Within PBEsol, V2HfCN2 (space group P3m1, #156) (remark: doubtful: it includes the strain energy of another functional's geometry) is found to have a formation enthalpy of -1.11 eV atom⁻¹.